Calculated properties

RPBE gives a (31-1)-oriented surface of monoclinic Ni3Cu4Zn (space group C2/m) (remark: relaxed again to a volume 9% larger than its try's) an adsorption energy of H by RPBE of -0.49 eV.

RPBE gives tetragonal In2BiAs (space group I-42d) (remark: relaxed again to a volume 10% larger than its try's) an adsorption energy of H by RPBE of 0.37 eV.

RPBE gives a (102)-oriented surface of permingeatite (Cu3SbSe4) an adsorption energy of H by RPBE of -0.17 eV, an adsorption energy of OH by RPBE of 0.68 eV and an adsorption energy of H less that of OH by RPBE of -0.85 eV.

RPBE predicts that orthorhombic MoCoB (space group Pnma) has an adsorption energy of H by RPBE of -0.71 eV.

RPBE gives a (11-21)-oriented surface of hexagonal TbRhPb (space group P-62m) an adsorption energy of H by RPBE of -0.373 eV, an adsorption energy of CO by RPBE of -1.55 eV and an adsorption energy of H less that of CO by RPBE of 1.17 eV.

RPBE predicts that a (001)-oriented surface of monoclinic SrPd3P2 (space group C2/m) has an adsorption energy of H by RPBE of -0.15 eV.

RPBE predicts that a (001)-oriented surface of tetragonal MnNi7As2 (space group I4/mmm) has an adsorption energy of H by RPBE of -0.65 eV, an adsorption energy of N by RPBE of -0.59 eV and an adsorption energy of H less that of N by RPBE of -0.058 eV.

RPBE gives a (130)-oriented surface of orthorhombic Ti3InO (space group Cmcm) an adsorption energy of H by RPBE of -0.81 eV.

RPBE predicts that a (10-10)-oriented surface of hexagonal Hf3Te4 (space group P63/m) has an adsorption energy of H by RPBE of -1.25 eV, an adsorption energy of OH by RPBE of -2.58 eV and an adsorption energy of H less that of OH by RPBE of 1.33 eV.

RPBE predicts that a (112)-oriented surface of orthorhombic Ba3Pd4P4 (space group Pmmm) has an adsorption energy of H by RPBE of -0.29 eV.

RPBE gives a (11-21)-oriented surface of hexagonal ThRhSn (space group P-62m) an adsorption energy of H by RPBE of -0.51 eV, an adsorption energy of S by RPBE of -2.28 eV and an adsorption energy of H less that of S by RPBE of 1.77 eV.

RPBE gives the (111) surface of beta-ZrSi (space group Cmcm) an adsorption energy of H by RPBE of -0.20 eV, an adsorption energy of OH by RPBE of -0.886 eV and an adsorption energy of H less that of OH by RPBE of 0.69 eV.

RPBE predicts that a (001)-oriented surface of tetragonal ZrNiGe2 (space group P4/nmm) has an adsorption energy of H by RPBE of -0.147 eV, an adsorption energy of CO by RPBE of -1.31 eV and an adsorption energy of H less that of CO by RPBE of 1.16 eV.

RPBE predicts that the (11-21) surface of LaMgAg (space group P-62m) has an adsorption energy of H by RPBE of -0.731 eV, an adsorption energy of CO by RPBE of -1.38 eV and an adsorption energy of H less that of CO by RPBE of 0.65 eV.

RPBE gives a (10-10)-oriented surface of hexagonal GaHf3N2 (space group P63/mmc) an adsorption energy of H by RPBE of -0.561 eV.

RPBE gives a (0001)-oriented surface of rhombohedral ZrFe6Ge4 (space group R-3m) an adsorption energy of H by RPBE of -0.47 eV, an adsorption energy of CH3 by RPBE of 0.60 eV and an adsorption energy of H less that of CH3 by RPBE of -1.06 eV.

RPBE gives a (0001)-oriented surface of hexagonal LaPd5 (space group P6/mmm) (slab: large) an adsorption energy of H by RPBE of -0.545 eV.

RPBE gives a (100)-oriented surface of monoclinic La3Ru2Ga2 (space group P21/m) an adsorption energy of H by RPBE of -0.598 eV, an adsorption energy of CO by RPBE of -1.71 eV and an adsorption energy of H less that of CO by RPBE of 1.11 eV.

RPBE predicts that a (001)-oriented surface of tetragonal ErTiSi (space group P4/nmm) has an adsorption energy of H by RPBE of -0.22 eV, an adsorption energy of OH by RPBE of -1.498 eV and an adsorption energy of H less that of OH by RPBE of 1.28 eV.

RPBE gives a (0001)-oriented surface of rhombohedral Ca2Pd6Sb (space group R-3m) (slab: large) an adsorption energy of H by RPBE of -0.598 eV, an adsorption energy of CO by RPBE of -1.75 eV and an adsorption energy of H less that of CO by RPBE of 1.15 eV.

RPBE predicts that a (114)-oriented surface of orthorhombic Mn4SiP (space group Pnma) (slab: large) has an adsorption energy of H by RPBE of -0.84 eV, an adsorption energy of N by RPBE of -1.39 eV and an adsorption energy of H less that of N by RPBE of 0.548 eV.

RPBE gives a (310)-oriented surface of tetragonal Hf4NbN5 (space group I4/m) an adsorption energy of H by RPBE of -0.549 eV.

RPBE gives a (31-1)-oriented surface of monoclinic Hf4BN2 (space group C2/m) (slab: large) an adsorption energy of H by RPBE of -0.65 eV, an adsorption energy of Cl by RPBE of -2.17 eV and an adsorption energy of H less that of Cl by RPBE of 1.52 eV.

RPBE gives a (100)-oriented surface of tetragonal Mn3Co4Al (space group I4/mmm) (slab: large) an adsorption energy of H by RPBE of -0.69 eV, an adsorption energy of S by RPBE of -2.46 eV and an adsorption energy of H less that of S by RPBE of 1.76 eV.

RPBE predicts that a (100)-oriented surface of cubic YZr3N4 (space group Pm-3m) has an adsorption energy of H by RPBE of -0.318 eV.

RPBE gives a (20-1)-oriented surface of monoclinic Mg3NiGa3 (space group C2/m) an adsorption energy of H by RPBE of 0.05 eV, an adsorption energy of S by RPBE of -1.68 eV and an adsorption energy of H less that of S by RPBE of 1.73 eV.

RPBE predicts that the (100) surface of UIr2 (space group Fd-3m) has an adsorption energy of H by RPBE of -0.58 eV, an adsorption energy of S by RPBE of -2.026 eV and an adsorption energy of H less that of S by RPBE of 1.44 eV.

RPBE gives a (101)-oriented surface of orthorhombic Sc3NiGe2 (space group Pnma) an adsorption energy of H by RPBE of -0.86 eV.

RPBE predicts that orthorhombic Ba2Pd10H (space group Cmm2) (remark: −0.70 eV and −0.43 eV on other faces) has an adsorption energy of H by RPBE of -0.40 eV.

RPBE predicts that a (001)-oriented surface of tetragonal ZrGeSb (space group P4/nmm) has an adsorption energy of H by RPBE of 0.09 eV, an adsorption energy of Cl by RPBE of -0.43 eV and an adsorption energy of H less that of Cl by RPBE of 0.52 eV.

RPBE gives the (001) surface of LiCuP (space group P4/nmm) an adsorption energy of H by RPBE of -0.16 eV, an adsorption energy of S by RPBE of -0.76 eV and an adsorption energy of H less that of S by RPBE of 0.60 eV.

RPBE predicts that the (103) surface of ThNi2Ge2 (space group I4/mmm) has an adsorption energy of H by RPBE of -0.02 eV, an adsorption energy of CH3 by RPBE of 1.04 eV and an adsorption energy of H less that of CH3 by RPBE of -1.06 eV.